{"formula": "Mg5Pt3", "sg": "Cmmm", "xc": "rev-vdW-DF2", "remark": "doubtful: it includes the strain energy of another functional's geometry", "formation energy [eV per atom]": -0.69}
{"formula": "Ti2AlC", "sg": "R3m", "xc": "MS2", "formation energy [eV per atom]": -0.72}
{"formula": "Ba5SrB2P2O6", "sg": "P-6m2", "xc": "r2SCAN", "formation energy [eV per atom]": -2.51}
{"formula": "WMoRh2", "sg": "Pmmm", "xc": "vdW-DF2", "formation energy [eV per atom]": -0.15}
{"formula": "NbTiGeSi3", "sg": "C2", "xc": "HSE06", "formation energy [eV per atom]": -0.55}
{"formula": "SrLuAgSe3", "sg": "C2/m", "xc": "PBEsol", "formation energy [eV per atom]": -1.46}
{"formula": "PdCuGa2", "sg": "P4/mmm", "xc": "RPA@r²SCAN", "formation energy [eV per atom]": -0.35}
{"formula": "CaLaIrNi", "sg": "Amm2", "xc": "optB88-vdW", "remark": "doubtful: it includes the strain energy of another functional's geometry", "formation energy [eV per atom]": -0.45}
{"formula": "RbZnAuS2", "sg": "Cmme", "xc": "MACE-MPA-0 (machine-learned potential)", "formation energy [eV per atom]": -0.77}
{"formula": "GaAl3N3Sb", "sg": "Cm", "xc": "PET-MAD-S 1.6 (machine-learned potential)", "formation energy [eV per atom]": -0.62}
{"formula": "WPd4", "sg": "I4/mmm", "xc": "RPA@r²SCAN", "formation energy [eV per atom]": -0.04}
{"formula": "Hf2AlN", "sg": "Immm", "xc": "HSE06", "formation energy [eV per atom]": -0.73}
{"formula": "IrNi2Ag", "sg": "R-3m", "xc": "LDA", "remark": "doubtful: it includes the strain energy of another functional's geometry", "formation energy [eV per atom]": 0.16}
{"formula": "RbIF", "sg": "I4/mmm", "xc": "r2SCAN", "formation energy [eV per atom]": -1.99}
{"formula": "Si3Ni2", "sg": "I4/mmm", "xc": "BEEF-vdW", "formation energy [eV per atom]": -0.13}
{"formula": "CaZnGeSe4", "sg": "I-4", "xc": "LDA", "formation energy [eV per atom]": -0.79}
{"formula": "Mg2ScTi3C2Sn2", "sg": "Fmmm", "xc": "LDA", "remark": "doubtful: it includes the strain energy of another functional's geometry", "formation energy [eV per atom]": -0.46}
{"formula": "Cd6Ga2N", "sg": "Fm-3m", "xc": "PBEsol", "formation energy [eV per atom]": 0.24}
{"formula": "Ga2AlAsBi2", "sg": "P3m1", "xc": "HSE06", "remark": "doubtful: it includes the strain energy of another functional's geometry", "formation energy [eV per atom]": -0.13}
{"formula": "Rb2MnI5Br", "sg": "I4mm", "xc": "r2SCAN", "formation energy [eV per atom]": -1.24}
{"formula": "BaSr2S3", "sg": "Immm", "xc": "MS1", "formation energy [eV per atom]": -2.11}
{"formula": "AuPS2", "sg": "Cm", "xc": "PET-OMAD-S+D3(BJ) (machine-learned potential)", "formation energy [eV per atom]": -0.16}
{"formula": "LiNi2Si", "sg": "Fm-3m", "xc": "HSE06", "formation energy [eV per atom]": -0.50}
{"formula": "Bi3AsSe6", "sg": "R3m", "xc": "rev-vdW-DF2", "remark": "doubtful: it includes the strain energy of another functional's geometry", "formation energy [eV per atom]": -0.30}